Computed values

a Si dangling bond (backed by three N) near the interface of Si3N4 on the polar faces of Al0.25Ga0.75N, 1.0 Å into the amorphous Si3N4 from interface 2, the N face, (000-1), of Al0.25Ga0.75N against Si3N4, total charge 0, reaction: Si• + H2 → Si-H + H
functional: LC-ωPBE
remark: one path at one site in one model; the products have a lower arrangement; not checked against measurements
energy of the final state relative to the neutral dangling bond alone and H2 in the gas: 0.54 eV